First-principles data

We ran HSE06 ΔSCF on r²SCAN geometries on an O atom (neighbours Ga at 1.86 Å (which has 4 O), Ga at 1.99 Å (5 O), In at 2.23 Å (5 O), In at 2.28 Å (5 O); 2.23 Å from the defect) at an O vacancy holding one H (charge -1; as H on metal; the missing O was bonded to 3 In; nearest metals In at 1.6 Å, In at 2.1 Å, In at 2.2 Å, Ga at 2.9 Å and Ga at 3.5 Å) in amorphous InGaZnO4 (cooled at 3 K/ps) (remark: not checked against measurements; a learned potential made the glass; metals trap two of the electrons, and in HSE06 such forms are almost never as stable as charge +1; without the cell's charged background, about 0.2 eV higher per unit of positive charge) and found that its oxygen 1s core-level binding energy minus its mean value in the film without defects is 0.33 eV.